Simulation summary

compound & symmetry & case & method & V/N [A^3/atom] \\
\hline
BaMnSb2O8 & C2/m & - & HSE06 hybrid DFT & 15.4 \\
Pd7Ni2Sn2Sb & P-3m1 & at 12 GPa & PET-OMat-S (machine-learned potential) & 14.8 \\
Al5As4Sb & Imm2 & +3.6% biaxial strain in the (001) plane & GFN1-xTB (tight binding) & 22.8 \\
NbMoCu2Al4 & C2 & - & MACE-MPA-0 (machine-learned potential) & 14.8 \\